Crystal & System & Method & Remark & Result \\
\hline
diamond-cubic germanium & In-vacancy pair ($\mathrm{In_{Ge}}$–$\mathrm{V_{Ge}}$), at the measured lattice, charge 0, spin 1/2, about C2h symmetry, nucleus: In with 6 Ge at 2.87 to 2.90 Å, part of the defect, 2.87 Å from the atom with the most spin & DD-PBE0 on HSE06 geometries & probably depends on the cell's size; sensitive to the k-mesh; the isotropic part lacks core polarization & Fermi contact hyperfine parameter a of ¹¹⁵In -10.1 MHz; axial hyperfine parameter b for indium-115 (with A∥ = a + 2b) -2.46 MHz \\
lone Ta ad-atom on Nb(110) & - & r²SCAN+rVV10 & this method missed its lab check on barriers & adatom migration barrier for hopping in the most favourable direction 0.414 eV \\
α-cristobalite SiO$_{2}$(101) slab bearing 4.9 single silanols (≡Si-OH) per square nanometer of surface & band of the rock of CH3 bonded to Si (the highest in wavenumber of 3 such; 3 modes per cell) at the reacting site before the step O-SiMe3* + ZrCp(NMe2)3 → O-Zr(C5H5)(NMe2)2* + SiMe3(NMe2) (earlier: SiMe3(NMe2) binds at O-H and loses NMe2 as HNMe2), 1.6 nm² surface cell & r²SCAN+rVV10 & - & weight of the assigned motion in the band 71 % \\
I-substituted In$_{2}$O$_{3}$ (Ia-3, 4.17% of the O sublattice, dopant concentration 1.9×10²¹ cm⁻³) & periodic dopants in charge state q = 0, undoped lattice parameters from r2SCAN, w/o SOC & HSE06 on r²SCAN geometries & not checked against measurements & Fermi energy measured from the bottom of the conduction band 1.747 eV \\